Calculated properties

trigonal Al₂TeSe [P3m1, No. 156], Zn_Al center (site 2 of 4), 1 in 16 by DD-PBE0 (remark: doubtful) => net spin magnetization integrated over the cell 0.500 Bohr magnetons, maximum atom-resolved spin moment 0.041 Bohr magnetons
scheelite lutetium orthovanadate, La_V center, 12.5% La by r2SCAN+D3(BJ)-ATM => net spin magnetization integrated over the cell 2 Bohr magnetons
trigonal CsMnBiCl₆ (112̄0) [P312, No. 149], 13.7 Å film by AM05 (remark: doubtful: it includes the strain energy of another functional's geometry) => specific surface energy 0.2 J/m2
Sc6Ga2N [Fm-3m], Cd substituting for Ga, 1 in 8 by r²SCAN => substitution energy 0.7 eV
monoclinic AuAg₃ (010) [C2/m, No. 12], 5.7 Å film by LDA => computed energy gap 0.0 eV
trigonal K₃Cl₂I [P3̄m1, No. 164] by r2SCAN+D3(BJ) => V/N 34 A^3/atom
diamond-cubic germanium [Fd3̄m, No. 227], Be_Ge center, 1 in 32 by PBEsol => electronic density of states near the Fermi level (within about 0.4 eV) 0.190 states/eV per atom
Ba2Cu3Se2O2 [I4/mmm] by PBEsol => lowest ω_opt(Γ) (< 0 if imaginary) 52.45 cm-1
rhombohedral SrNiCu₂ (101̄0) [R3̄m, No. 166], 7.1 Å film by PBEsol => specific surface energy 1.4 J/m2
orthorhombic FeCo₂PtNi₄ [Pmmm, No. 47], neutral Ni_Co center, 32-atom cell, from the pure elements by SevenNet-0 (machine-learned potential) => formation enthalpy 0.0 eV
orthorhombic Nb₂W₂Mo (010) [Fmm2, No. 42], 4.5 Å film by HSE06 => computed energy gap 0.0 eV
tetragonal Fe₆ZnGe [P4/mmm, No. 123] by PBEsol => net spin moment 1.7 μB/atom
orthorhombic Ni₄Al (001) [Imma, No. 74], 11.9 Å film by r²SCAN => nearest-neighbor distance averaged over all atoms 2.355 Å, film thickness (nucleus to nucleus) 10.58 Å, shortest interatomic contact 2.277 Å
Ca2Pd2Au3 [C2/m], (110) surface, 12.0 Å film by vdW-DF3-opt1 => electronic density of states near the Fermi level (within about 0.2 eV) 0.335 states/eV per atom
monoclinic Hf₃NbTi₂C₆ [C2/m, No. 12], neutral Nb_Hf center (site 1 of 2), 24-atom cell by mTASK => electronic density of states near the Fermi level (within about 0.4 eV) 0.193 states/eV per atom
monoclinic ScGe₂ (scandium digermanide) [C2/c, No. 15], Hf_Sc center, 1 in 10 by HISS => electronic density of states near the Fermi level (within about 0.4 eV) 0.289 states/eV per atom
trigonal Li₂Nb₂Se₃S [P3m1, No. 156] by PBEsol => ΔEf -1.2 eV per atom
MgPd2Ag6 [C2/m], (001) surface, 12.0 Å film by SOGGA (remark: doubtful) => electronic density of states near the Fermi level (within about 0.2 eV) 0.318 states/eV per atom
monoclinic NbVW₂O₁₀ [C2, No. 5] by HSE06 (remark: doubtful: it includes the strain energy of another functional's geometry) => ΔEf -2.3 eV per atom
Ti5In2Bi [I4/mmm], Tl substituting for In, 1 in 8 by r2SCAN+SOC (remark: doubtful: it includes the strain energy of another functional's geometry) => substitution energy 0.5 eV
trigonal Hf₂Ni₃CuAl₂ (112̄0) [P3m1, No. 156], 6.1 Å film by LDA => workfunction 4.4 eV
rhombohedral MgLa₂SnO₆ (112̄0) [R3̄, No. 148], 8.5 Å film by HSE06 => ionization potential (IP) 6.9 eV
monoclinic Zr₃TiCo₂Ni₂Ge₄ [Pm, No. 6] by HSE06 => V/N 15 A^3/atom
CaO₂ (calcium peroxide), film, in (001) orientation,, about 14 Å thick, with Mg for the outermost Ca by LDA => ionization potential (IP) 5.3 eV
hexagonal Hg₃AsS₄Br [P6₃mc, No. 186], Tl_Hg center, 1 in 12 by MACE-MPA-0 (machine-learned potential) => substitution energy 0.1 eV
YScRhPd [Imm2] by r²SCAN => isotropic aggregate VS 2.095 km/s, Debye temperature from elastic wave velocities 263.8 K
hexagonal CaRu₆P₄ [P6̄m2, No. 187] by LDA (remark: doubtful: the average over energy may be far from the value at the Fermi level itself, and can even change the other way) => electronic density of states near the Fermi level (within about 0.4 eV) 0.604 states/eV per atom
Ta4Nb2Al7 [R3m] by SevenNet-l3i5 (machine-learned potential) => VRH shear modulus G 55.86 GPa, polycrystalline Young's modulus (Hill) 150.1 GPa, maximum phonon frequency at Γ (simulation cell) 596.5 cm-1, alloy formation enthalpy from the R3̄m parent compounds Ta₆Al₇ and Nb₆Al₇ -5.044 meV per atom, Hill-averaged Poisson ratio 0.344, isotropic aggregate VP 5.249 km/s
trigonal Hf₃Ti₂Se₉Te [P3m1, No. 156], neutral Vac_Ti center (next to 6 Se), 45-atom cell, from the pure elements by HSE06+D3(BJ) (remark: doubtful: it includes the strain energy of another functional's geometry) => formation enthalpy 5.1 eV
rhombohedral Sc₂CdSnO₆ [R3, No. 146], Zr_Sc center (site 2 of 2), 1 in 8 by r²SCAN (remark: doubtful) => substitution energy 1.4 eV
orthorhombic RuAl₂ [Fddd, No. 70], Ga_Al center, 1 in 32 by r²SCAN => a-axis lattice constant 4.706 Å, unit-cell parameter b 7.984 Å, unit-cell parameter c 8.781 Å, average distance from the dopant site to its 10 nearest neighbors 2.648 Å, ΔV/V (per-atom volumes) 0.022 %
monoclinic Cd₃Zn₂TeSe₄ [Cm, No. 8] by r²SCAN => ΔEf -0.7 eV per atom